First-principles data

crystal; space group; system; theory; shear modulus G [GPa]; elastic modulus (E) [GPa]; measured
GdSi2; P6/mmm; -; DFT (r2SCAN); 39; 102; -
TiAu; P4/nmm; spin polarization neglected; DFT (r2SCAN); 29; 81; -
EuRhAs; I41md; -; DFT (r2SCAN); 32; 87; -
HfPtSi; Pnma; -; DFT (r2SCAN); 110; 281; -
PbGeO3; R-3; -; r2SCAN+rVV10; 32; 79; -
Tl3LuNb2O8; P-3m1; -; r2SCAN+rVV10; 24; 63; -
V2Mo3C5; P63/mmc; -; DFT (PBE); 209; 519; -
double perovskite NiMnIn2O6; -; -; r2SCAN+U; 87; 227; -
ReCoAl2; Fm-3m; -; DFT (r2SCAN); 76.3; 204; -
YNiSi2; Cmcm; -; DFT (r2SCAN); 73; 184; -
metacinnabar (HgS); -; -; r2SCAN+rVV10; 13; 37; -
Cs2K2AuBi; P-6m2; -; r2SCAN+rVV10; 8; 20; -
EuReMnB6; Imm2; -; DFT (PBE); 162; 391; -
Ni4SiP3; Pm; spin polarization neglected; DFT (r2SCAN); 69; 181; -
K2SrTa2O7; I4/mmm; -; DFT (r2SCAN); 61; 155; -
YPtGa2; Cmcm; -; DFT (r2SCAN); 59; 153; -
YBeSi; I-4m2; -; DFT (r2SCAN); 84; 196; -
B2 ScRu; Pm-3m; -; DFT (PBE); 53; 142; Young's modulus = 155 GPa (B2)
double perovskite Ca2AlTaO6; -; -; DFT (r2SCAN); 112.8; 283; -
ScAlSi; Pnma; -; DFT (r2SCAN); 68; 167; -
BiHf4Te3; P-6m2; -; DFT (r2SCAN); 63; 157; -
Li2GeN2; P21/c; -; r2SCAN+rVV10; 49; 126; -
Ni2MnSi; I4/mmm; -; DFT (r2SCAN); 57; 156; -
Cu4TiS4; I-42m; -; DFT (r2SCAN); 30; 79; -
WReB2; I41md; -; DFT (r2SCAN); 151; 399; -
clinopyroxene ZnSiO3; C2/c; -; DFT (r2SCAN); 52; 130; -
RbTi2HTe2; P4/mmm; -; r2SCAN+rVV10; 31.3; 75; -
V2Ru4BeAs; P4/mmm; -; DFT (r2SCAN); 125; 323; -
VPtB; Cmcm; -; DFT (r2SCAN); 96; 257; -
MgPd2Cd; P4/mmm; -; DFT (r2SCAN); 45; 120; -
LiVO3; Ama2; -; r2SCAN+rVV10; 17.1; 44.9; -
BeP2N4; I-42d; -; DFT (PBE); 168; 409; -